Calculations on the (10-11) facet of Pd2AuBi4 in R-3m, No. 166 (film thickness 3.9 Å) with HSE06 yield a work function φ of 4.27 eV.
Calculations on the (0 1 0) facet of RuNi5Al6 in Cmmm, No. 65 (film thickness 12.3 Å) with PBEsol yield a work function φ of 4.85 eV.
Calculations on the (1 0 0) facet of HfPd2Au6 in C2/m, No. 12 (film thickness 11.7 Å) with PBEsol yield a work function φ of 4.75 eV.
With r2SCAN, we obtain for the (10-11) facet of MgRh2Bi4 in R-3m, No. 166 (film thickness 7.7 Å) a work function φ of 4.21 eV.
Calculations on the (100) surface of Ba6Mg5Ag in Cmmm (9.0 Å film) with PBEsol yield a work function φ of 2.58 eV.
With HSE12+SOC, we obtain for the (11-20) facet of LaAg2Zn in R-3m, No. 166 (film thickness 9.1 Å) a work function φ of 3.55 eV.
With HSE06, we obtain for the (1 1 0) facet of Nb4RhPt3 in P4/mmm, No. 123 (film thickness 3.9 Å) a work function φ of 4.25 eV.
With SOGGA, we obtain for the (001) surface of Pd2Ni in Immm (12.2 Å film) a work function φ of 4.64 eV.